With r2SCAN meta-GGA, we obtain for P_Ru substitutional defect at the coincidence-site interface of RuAl(110) and TiN(111) with N termination of TiN (one solute atom per 1.64 nm², matched at 13:21 surface cells, rotated by 11.3°, TiN strained by 1.7% and -1.2%) (remark: not checked against measurements; an idealized interface, with no sites tried inside the TiN; the host has moments that may be an artifact) a free-surface segregation energy (substitutional, bulk RuAl reference, solute on the RuAl fracture face, negative = binding) of -1.97 eV. With CCSD(T)//ωB97X-D3(BJ), we obtain for the gas-phase ion-pair formation e⁻ + Ru(dmae) → Ru⁻ + dmae⁺ (rearranged) + e⁻ (dmae: 2-dimethylaminoethoxo) (remark: not checked against measurements; a ground state's spin is unsure; spin-contaminated; an atom's spin-orbit lowering may be too small) a thermochemical threshold at 0 K of 7.00 eV. With ωB97M-V/SMD//B3LYP-D4, we obtain for Si-Si bond cleavage in SiH(SiH3)2-SiH3 (a cluster model of silicon) by HF in aqueous solution (no further explicit waters, etchant at 1 mol/L, direct path with no adduct) (remark: this method missed its lab check) an electronic energy of the pre-reaction complex with respect to the separated reactants of -8.4 kJ/mol, an electronic energy of the transition state relative to the separated reactants (Si-F forms, Si-Si breaks and H transfer) of 160.3 kJ/mol and an electronic energy change from the isolated reactants to the product complex of -95.4 kJ/mol. With optB88-vdW//rev-vdW-DF2, we obtain for Al(CH3CH(CH2)CH3)Cl2 adsorbed on Al/Cu-terminated η2-CuAl(001) (axes b < c < a) (remark: the same calculation in rev-vdW-DF2 missed its lab check on binding energies) a Gibbs adsorption energy within the harmonic approximation at 200 °C and 10 Pa of -0.93 eV, a Gibbs adsorption energy within the harmonic approximation at 300 °C and 10 Pa of -0.65 eV and a Gibbs adsorption energy within the harmonic approximation at 400 °C and 10 Pa of -0.37 eV. Calculations on an Os_{Si} center in 4H-SiC (4H polytype, charge -1, spin 1/2, on the hexagonal site of Si, about Cs symmetry, nucleus: Si with 4 C at 1.87 to 1.90 Å, 3.09 Å from the atom with the most spin) with r2SCAN on HSE06 geometries yield a spin-up minus spin-down electron count in the atom's Voronoi cell of 0.036 electrons. Calculations on a Zn atom (bonded to 4 O at 1.93 to 2.07 Å) in amorphous Ga-Zn-O with Ga:Zn = 1:1 (defect-free, quenched sample 8) with r2SCAN meta-GGA (remark: such values missed their lab check; a learned potential made the glass) yield a ⁶⁷Zn C_Q of 15.4 MHz and a quadrupolar asymmetry parameter ηQ of 0.64. Calculations on the band of the C-H stretch of CH bonded to two C and Ru (5 modes per cell) at the reacting site after the step RuCp2 → Ru(C5H5)* + C5H5* on bare Ir(111) (1.0 nm² cell) with r2SCAN+rVV10 (remark: the product may have lower forms) yield a ⟨d⟩ of the stretching bonds of 1.081 Å and a Cartesian interatomic force constant along the bond of 34.0 eV/Å². Calculations on a surface Ru atom (bonded to 9 Ru, and to Br and Ti of the adsorbate; 1.2 Å below the adsorbate-free surface's top heavy atom) beside intact adsorbed TiBr4 on O-precovered Ru(0001) (0.25 ML, hcp sites, 2×2) (coverage 0.99 per nm²) with RPBE ΔSCF on r2SCAN+rVV10 geometries (remark: its lab check passed, but had no case like this; partly dissociated, with a bond stretched by over 18%; at best metastable, as a reacted form is lower; a bond of the surface opens) yield a Ru 3d5/2 core-level binding energy relative to EF (calibrated against one experimental peak) of 279.78 eV and a Ru 3d5/2 core-level shift with respect to the substrate line of -0.21 eV. Calculations on a single Ag adatom at a close-packed step of Nb(110) with r2SCAN+rVV10 (remark: this method missed its lab check on barriers; the program warned about an electronic state; the slab's magnetism may be an artefact) yield an Ea for hopping on the upper terrace of 0.266 eV, a migration barrier along the step bottom, by hopping of 0.269 eV, an E_hop for descent over the step (from the upper edge) of 0.534 eV, an ES barrier for descent by hopping, E_saddle(step) − E_saddle(terrace) of 0.445 eV, an Eex for descent of the step (from the upper edge) of 0.971 eV and an ESB for descent by exchange (descent transition state relative to terrace transition state) of 0.882 eV. With optB86b-vdW on r2SCAN geometries, we obtain for Mg on Ti's site in Ti5Si3 (P63/mcm) (the lowest of the inequivalent sites, rich limits set by the pure elements or spontaneous vacancies, ignoring other compounds) (remark: not checked against measurements) a heat of solution of bulk magnesium at the Ti-rich limit of 1.35 eV and a heat of solution of bulk magnesium at the Si-rich limit of 0.11 eV. With ωB97M-V/SMD//B3LYP-D4, we obtain for the aqueous cleavage of the Al-O bond of [Al(OH)3-OSi(OH)3]⁻ (a cluster model of a silicate of Al) by HF2⁻ (3 further explicit waters, etchant at 1 mol/L, an alternative to the lowest path found, a path on which the metal first binds the new group) (remark: this method missed its lab check; continuum solvation is poor at so high a charge; the metal has fewer neighbors than in many solids, so may react far more easily than its film; the metal may hold too few waters; ωB97M-V's barriers on metals are below measured ones; forms with a further bridge, which can be much lower, were left out) a Gibbs energy of activation at 25 °C taken as the largest increase from the reactants or any preceding minimum of 52.0 kJ/mol. Calculations on the reaction Zn-O + H2O → Zn-OH + H-O of one molecule with one Zn-O bond in a-ZnSnO3 (at one 2.06 Å bond picked as typical, with the attacked Zn bonded to 5 O, and the leaving O to 2 Sn and 2 Zn at angles of 104°, 109° and 110° to the bond) with PBE0-D3(BJ) on r2SCAN+rVV10 geometries (remark: a learned potential made the glass) yield a calculated supercell bandgap at the Γ point prior to insertion of the molecule of 3.16 eV, a calculated Γ-point band gap of the supercell in the pre-reaction complex of 2.82 eV and a calculated Eg(Γ) of the product cell of 2.88 eV. Calculations on the gas-phase ligand-exchange reaction InH2Cl + SiH4 → InH3 + SiH3Cl with CCSD(T)//ωB97X-D3(BJ) (remark: not checked against measurements; its basis overbinds saddles with such heavy atoms, so the barrier is probably too low) yield an activation enthalpy at 298 K relative to the separated reactants on the singlet surface of 78.0 kJ/mol. Calculations on antipolar orthorhombic (Pbca) ZrO2 doped with 12.5 cat.% Ti (clamped to the polar phase's (001) plane at -2% biaxial strain, in its own lowest orientation, one quasi-random Zr28Ti4O64 cell) with DFT-LDA (remark: not checked against measurements) yield a total energy relative to the ferroelectric orthorhombic (Pca2_1) film of -36.0 meV per formula unit. Calculations on interfacial Nb at coincident Ru(0001)/TaN(0001) (WC type, Ta-terminated) (one solute atom per 1.01 nm², matched at 16:13 surface cells, rotated by 13.9°, TaN strained by 2.2% and 2.2%) with r2SCAN meta-GGA (remark: not checked against measurements; an idealized interface, with no sites tried inside the TaN) yield a segregation energy at the preferred site with respect to the substitutional position in bulk Ru (negative = exothermic) of -0.21 eV. Calculations on a C atom (bonded to 3 H and C; C-C 1.53 Å) of intact adsorbed Ru(EtCp)2 on adsorbate-free β-Si3N4(0001) (coverage 0.67 per nm²) with r2SCAN+rVV10 (remark: the surface is metastable, as it has a lower form; partly dissociated, with a bond stretched by over 18%) yield a bonded C–H distance of 1.09 Å and a vertical distance above the highest heavy atom of the adsorbate-free surface of 3.0 Å. With ωB97M-V/SMD//B3LYP-D4, we obtain for the intermediate in the aqueous cleavage of the Si-C bond of SiF3-CH2OH (a cluster model of a low-k film, as made or after a plasma) by HF (3 further explicit waters, etchant at 1 mol/L, associative path; at this point: adduct) a WBI(Si–C_leaving) of 0.75, a net atomic charge of the silicon centre from intrinsic atomic orbitals of 1.94 e and a net atomic charge of the leaving C from IAO population analysis of -0.50 e. With HSE06 hybrid DFT, we obtain for a Re_{Ga} center in CuAu-I ordered InGaAs2 (net spin 1 μB at charge +1 and 0 μB at charge 0) (remark: such energies were too low in their lab check) a vertical transition energy for radiative electron capture, initial charge state +1 of 0.14 eV, a vertical optical ionization energy, electron to the conduction band, initial charge state 0 of 0.29 eV, a vertical emission energy for recombination of a valence band hole with the defect in charge state 0 of 0.34 eV and a vertical photoionization energy for hole emission from charge state +1 of 0.49 eV. With r2SCAN meta-GGA, we obtain for an In atom (bonded to 5 O and 1 H; to 6 O without the defect; 1.90 Å from the defect) at an O vacancy with one H 3.6 Å away (charge -1; as H on metal; the missing O was bonded to 3 In and 1 Ga; the metals nearest to the vacant site are Zn at 1.5 Å, Ga at 1.6 Å, In at 2.5 Å, Zn at 2.8 Å and Zn at 3.5 Å) in amorphous InGaZnO_x (In/Ga/Zn molar ratio 3/1/2) (remark: such values missed their lab check, which had only other elements; a learned potential made the glass; it may ionize in a larger cell; metals trap two of the electrons, and in HSE06 such forms are almost never as stable as charge +1) a ¹¹⁵In quadrupolar coupling constant C_Q of 256 MHz and a quadrupolar asymmetry parameter ηQ of 0.74. Calculations on defect complex of an oxygen vacancy and an added sulfur atom near the a-La2O3/a-SiO2 heterointerface (1.8 Å into the amorphous La2O3 from interface 1) with HISS (remark: one site in one model; the defect moves or rebonds away from this site; includes a wider rearrangement of the stack; its depth differs with its charge; not checked against measurements) yield an energy released on binding a free S atom, with the defect in charge state 0 both before and after of 8.07 eV and a S binding energy with EF at the conduction band edge of a-La2O3 (free-atom reference, positive = bound) of 8.07 eV. With rev-vdW-DF2, we obtain for an ordered monolayer of the thiol C7H8S (R-SH → RS* + H*, R = benzyl, H* on a surface anion) on bare α-Al2O3(0001) (5.11 molecules per nm², 2 per cell) (remark: this kind of calculation missed its lab check; such tilts were far too large) an average tail tilt angle from the surface normal of 10.5 °. With HSE06 on r2SCAN geometries, we obtain for an O atom (bonded to 3 Ga; 3.80 Å from the defect) at an O vacancy holding two H (charge +2; as one H on metal and a hydroxyl; the missing O was bonded to 2 Ga and 1 Zn; nearest metals Ga at 1.8 Å, Ga at 1.9 Å, Zn at 2.6 Å, Ga at 2.9 Å and Ga at 3.7 Å) in amorphous InGaZnO_x (In/Ga/Zn molar ratio 1/4/1) (remark: such values missed their lab check; a learned potential made the glass) a NQCC C_Q for ¹⁷O of 6.00 MHz. Calculations on Pd on Hf's site in monoclinic HfO2 (P21/c) (charge +1, spin 1/2, about C1 symmetry, nucleus: O with 3 Hf at 2.03 to 2.16 Å, 2.94 Å from the atom with the most spin) with r2SCAN on HSE06 geometries yield a ¹⁷O quadrupole coupling constant of -1.20 MHz and a spin-up minus spin-down electron count in the atom's Voronoi cell of 0.041 electrons. Calculations on an O dangling bond (backed by two Al) with F in place of the O near the interface of amorphous Al2O3 on monolayer WSe2 (1.3 Å into the amorphous Al2O3 from interface 1) with HSE06+D3(BJ) (remark: one site in one model; the defect moves or rebonds away from this site; not checked against measurements) yield a passivation reaction energy (negative if exothermic) exchanging atoms with F2 molecules and O2 molecules (Fermi level at mid-gap of monolayer WSe2) of -0.88 eV.